DFT results

| formula | space group | method | result |
|---|---|---|---|
| InSrRbBr6 | P-31c, #163 | r²SCAN+rVV10 | electron DOS effective mass 0.82 m0; 300 K effective density of conduction-band states N_C 1.9e+19 cm⁻³; ΔE to next CB 0.13 eV; m_h* 10 m0; m*_DOS,h 20 m0; VB effective density of states at 300 K 2.3e+21 cm⁻³ |
| Sn2AgCuLa | I-4m2, #119 | r2SCAN meta-GGA | interband contribution to ε_2 at 0.5 eV 19; interband contribution to ε_2 at 0.75 eV 31; interband contribution to ε_2 at 1 eV 36; interband contribution to ε_2 at 1.25 eV 24; interband contribution to ε_2 at 1.5 eV 18; interband contribution to ε_2 at 2 eV 18 |
| Au3In | I4/mmm | r2SCAN meta-GGA | average QTAIM charge of Au -0.31 e; average QTAIM charge of In 0.93 e |
| Pt3TiCa2Ge4 | P-4m2, #115 | r2SCAN meta-GGA | spectral width of the hyperbolic regime 0.00 eV; avg. Im ε_inter for λ from 800 to 2500 nm 30 |